Simulation summary

ZrPd6Zn in P4/mmm by r²SCAN => shear modulus 56 GPa, Young's modulus (Y) 152 GPa